DFT results

- Fe2Pd3Au [P4/mmm], (110) surface, 3.9 Å film: r2SCAN net spin moment 1.30 μB/atom
- LiMgCdScTe₄ [C2]: WC (remark: doubtful: it includes the strain energy of another functional's geometry) ΔE_mix vs. I-42m LiCd₂ScTe₄ and I-42m LiMg₂ScTe₄ 0.778 meV/atom
- Gd2YZn6Al6 [Fmmm]: MACE-MPA-0 (machine-learned potential) cell volume per atom 18.8 Å3/atom
- Ag₂Cu₂O₃ [Fddd]: LDA electronic density of states near the Fermi level (within about 0.4 eV) 0.440 states/eV per atom, highest spin moment of any atom 0.000 Bohr magnetons
- Ni₄CuIn [F-43m], neutral hydrogen in an interstitial position (Hᵢ), 24-atom cell: HSE06 (remark: not the ground state; doubtful) electronic density of states near the Fermi level (within about 0.4 eV) 0.584 states/eV per atom
- CuAl₅(110) slab [Pmmm], 4.5 Å film: r2SCAN (remark: doubtful) electronic density of states near the Fermi level (within about 0.2 eV) 0.394 states/eV per atom
- MgMnRhPt, (110)-oriented slab, about 9 Å thick: MGGAC net spin moment 1.21 μB/atom
- MnAl₄(110) slab [I4/m], 4.4 Å film: TASK electronic density of states near the Fermi level (within about 0.2 eV) 0.333 states/eV per atom, spin polarization near the Fermi level -18.20 %, highest spin moment of any atom 3.556 Bohr magnetons
- Ca2Pt4Ga3Al [P-4m2], neutral Ca interstitial, 30-atom cell, from the pure elements: PBEsol formation energy 2.71 eV
- LaBrI2 [Cmcm]: rVV10 ΔH_f -2.07 eV per atom
- Ti₂WMoTe₈ [Pmm2]: optB88-vdW electronic density of states near the Fermi level (within about 0.4 eV) 0.702 states/eV per atom
- Ru₄Ni₃(001) slab [C2/m], 15.2 Å film: PET-OMat-S (machine-learned potential) surface formation energy 2.46 J/m^2
- Mg₄GaSn(101) slab [P4/mmm], 11.4 Å film: HISS (remark: doubtful: it includes the strain energy of another functional's geometry) surface formation energy 0.60 J/m^2
- La₂Co₂Ge₂N(010) slab [C2/m], 3.9 Å film: PBEsol+DMFT maximum PM-phase persistent d-shell moment 0.404 Bohr magnetons, maximum equal-time d-shell moment 1.520 Bohr magnetons, quasiparticle mass renormalisation 1.432
- V2Te3 [C2/m]: HSE12s electronic density of states near the Fermi level (within about 0.2 eV) 0.283 states/eV per atom
- MnFe₄Co₂ [Fmm2]: PBEsol+DMFT maximum PM-phase persistent d-shell moment 1.972 Bohr magnetons, maximum equal-time d-shell moment 2.465 Bohr magnetons
- W₃Rh₅ [Amm2], rhenium at the tungsten position (Re_W) (site 1 of 3), 1 in 12: r2SCAN energy of substitution 0.23 eV
- In₇N₂PAs₄ [Imm2], neutral native phosphorus interstitial (Pᵢ), 28-atom cell, from the pure elements: r2SCAN+rVV10 (remark: doubtful: it includes the strain energy of another functional's geometry) formation energy 0.42 eV
- Zr₃TaSe₈ [C2/m], 2D form, 2 layers: r2SCAN+D3(BJ) nearest-neighbor distance averaged over all atoms 2.643 Å, out-of-plane distance between the outermost atoms 9.441 Å, average layer spacing d_avg 6.210 Å
- Ba₂Sc₂O₅ [Pbam]: r2SCAN+rVV10 computed maximum gap around the Fermi energy 3.085 eV, computed E_LUMO − E_HOMO 3.085 eV
- CsRbPtBi₂ [Cmcm]: PET-OMat-S (machine-learned potential) Θ_D (elastic) 91.20 K
- CaScHf₂N₄ [Imma], neutral hafnium vacancy (V_Hf) (site 2 of 2), 32-atom cell: r2SCAN+SOC electronic density of states near the Fermi level (within about 0.4 eV) 0.095 states/eV per atom
- strontium zirconium selenide(010) slab [Pnma], 7.9 Å film: HSE06 valence band maximum below the vacuum level 5.87 eV
- Mg₆STe₅ [C2/m]: r2SCAN cell volume per atom 24.8 Å3/atom
- anti-Ruddlesden-Popper Na₄OI₂(100) slab, 9.3 Å film: HSE06 computed smallest direct gap 3.361 eV
- CuMn₅S₈ [I-4m2], germanium at the manganese position (Ge_Mn) (4-fold site), 1 in 10: PBEsol a-axis lattice constant 6.767 Å, unit-cell parameter c 9.557 Å, mean distance between the dopant and its 4 nearest neighbours 2.309 Å, volume change per atom 0.881 %
- TiHf5NbC7 [Cm], N substituting for C (site 2 of 7), 1 in 21: HSE06 energy of substitution -1.92 eV
- tantalum monoxide [Pm-3m], antimony at the tantalum position (Sb_Ta), 1 in 12: LAK (remark: doubtful: the average over energy may be far from the value at the Fermi level itself, and can even change the other way) electronic density of states near the Fermi level (within about 0.4 eV) 0.241 states/eV per atom
- Ti₂MoAu(110) slab [Fm-3m], 11.1 Å film: r2SCAN+SOC (remark: doubtful: it includes the strain energy of another functional's geometry) surface formation energy 2.11 J/m^2
- CaCuZnAl(11-20) slab [R3m], 4.2 Å film: r2SCAN nearest-neighbor distance averaged over all atoms 2.578 Å, slab thickness d between the centres of the outermost atoms 2.234 Å, smallest interatomic separation 2.437 Å
- Y₈Ir₆CuAu [I4/mmm]: r2SCAN electronic density of states near the Fermi level (within about 0.4 eV) 0.476 states/eV per atom, ΔE_mix vs. P4/mmm Y₄Ir₃Au and P4/mmm Y₄Ir₃Cu -0.707 meV/atom
- Sc₃HfAl₈ [R3m], yttrium at the scandium position (Y_Sc) (next to 12 Al, 1 Hf and 3 Sc), 1 in 12: WC electronic density of states near the Fermi level (within about 0.4 eV) 0.498 states/eV per atom